{"compound": "hydroxylated m-HfO2(-111) with 2.3 terminal OH, 2.3 bridging OH and 2.3 H2O per nm²", "system": "C atom (in C2H5Zn; bonded to 2 H, C and Zn) of the adsorbed product of the step O-H* + ZnEt2 → O-ZnEt* + C2H6, at a coverage of 0.76/nm²", "method": "PBEsol ΔSCF on r²SCAN+rVV10 geometries", "remark": "not checked against measurements; the product may have lower forms", "C 1s CLS relative to C bonded to 2 H, C and Zn in gas-phase DEZ [eV]": -0.95}
{"compound": "c-silicon", "system": "S_Si–Se_Si, N↑ − N↓ equivalent to 0 μB at q = +2 and 1 μB at q = +1", "method": "HSE06", "remark": "such values missed their lab check", "ΔE_rel at q = +2, initial geometry q = +1 [eV]": 0.02, "Huang–Rhys factor S for relaxation in charge state +2 from the geometry of charge state +1": 0.90, "effective vibrational energy ħΩ of the charge +2 state along the +2/+1 configuration coordinate [meV]": 25, "ΔE_rel at q = +1, initial geometry q = +2 [eV]": 0.02, "Huang–Rhys factor S for relaxation in charge state +1 from the geometry of charge state +2": 0.86, "effective vibrational energy ħΩ of the charge +1 state along the +2/+1 configuration coordinate [meV]": 24}